Computed values

compound; method; remark; result
Fddd TiSi2(010) on R-3m Ba3As2O8(0001); r2SCAN+rVV10 with HSE06 band edges; this method failed a lab check: a barrier's change between two metals on one substrate; "electron barrier 1.65 eV; hole barrier 4.62 eV"
Ti3Pt/silicon (111) stack; r2SCAN meta-GGA; -; interface energy 0.12 J/m²
titanium ditelluride/1L-h-BN contact; r2SCAN+rVV10; -; "unrelaxed work of separation 0.254 J/m²; spacing 3.621 Å; work function of the contact 5.017 eV; change of vacuum level on adding the sheet -0.191 eV"
silicon carbide (110) [F-43m]/tetragonal palladium sulfide (001) interface; r2SCAN+rVV10 with HSE06 band edges; -; "valence offset (film less substrate) -0.41 eV; conduction offset (film less substrate) 0.93 eV"